Calculated properties

Compound & Space group & Case & Method & Remark & Result \\
\hline
AuC$_4$CuRb$_2$ & Pmmm & - & PBEsol & without LO-TO splitting & ω$_{max}$(Γ) 1999 cm^-1 \\
Cs2Ni2CoS4 & Fmmm & - & r2SCAN+rVV10 & - & E$_{form}$ -0.93 eV atom⁻¹ \\
AgGaP$_2$S$_2$Se$_4$ & C2 & - & HSE06+D3(BJ) & - & E$_{form}$ -0.35 eV atom⁻¹ \\
Au3In & Pmmn & -3% uniaxial strain along [001] & HSE06 & - & lowest zone-center optical phonon frequency (negative if imaginary) 49.72 cm^-1 \\